Computed values

## alpha-Zn2V2O7 in C2/c, #15, start: HSE06
G0W0 from HSE06 with spin-orbit coupling results
theoretical band gap: 5.16 eV

## LuAgTe2 in P3m1
Boltzmann equation in the hybrid HSE06 results
share of the lattice thermal conductivity that is tunnelling between modes in HSE06 at 300 K: 13.43 %
ratio of the best direction's lattice thermal conductivity to the worst's at 300 K by the Boltzmann equation in HSE06: 1.45
lattice thermal conductivity in its worst direction at 300 K by the Boltzmann equation in HSE06: 0.69 W/(m K)
mean width of the phonons, as a share of their frequency, in HSE06 at 300 K: 7.1 %
mean lattice thermal conductivity at 300 K by the Boltzmann equation in HSE06: 0.90 W/(m K)

## SbAsTe3 in C2/m, #12, temperature: 900, bands: hse06, carriers: holes, doping: 19
strained cells' levels (r2SCAN, without spin-orbit coupling) results
holes' deformation potential: 2.8 eV

## Zr3Fe4Si4 in Immm, #71
r2SCAN meta-GGA results
bulk modulus: 152 GPa